{"formula": "La6AuSi2", "sg": "Immm", "xc": "r2SCAN", "total magnetic moment per atom [μB per atom]": 0.04}
{"formula": "Cs2TlWF6", "sg": "#225", "xc": "r2SCAN+U", "total magnetic moment per atom [μB per atom]": 0.30}
{"formula": "Fe13Ge3", "sg": "#221", "xc": "r2SCAN", "total magnetic moment per atom [μB per atom]": 2.09}
{"formula": "NiGaIO6", "sg": "#163", "xc": "r2SCAN", "total magnetic moment per atom [μB per atom]": 0.00}
{"formula": "CsLiFe2I8", "sg": "#147", "xc": "r2SCAN+U+rVV10", "total magnetic moment per atom [μB per atom]": 0.00}
{"formula": "Sr3MnAs3", "sg": "#62", "xc": "r2SCAN+rVV10", "total magnetic moment per atom [μB per atom]": 0.57}
{"formula": "FeAl2S4", "sg": "I-4", "xc": "r2SCAN", "total magnetic moment per atom [μB per atom]": 0.00}
{"formula": "CrPd5Cu2", "sg": "#55", "xc": "r2SCAN", "total magnetic moment per atom [μB per atom]": 0.40}
{"formula": "Rb4RhTeCl12", "sg": "#123", "xc": "r2SCAN+rVV10", "total magnetic moment per atom [μB per atom]": 0.04}
{"formula": "Na2TlIrF8", "sg": "#65", "xc": "r2SCAN", "total magnetic moment per atom [μB per atom]": 0.00}
{"formula": "PbNi2F9", "sg": "#5", "xc": "r2SCAN+U", "total magnetic moment per atom [μB per atom]": 0.00}
{"formula": "CaFeAl3", "sg": "Pm-3m", "xc": "r2SCAN", "total magnetic moment per atom [μB per atom]": 0.20}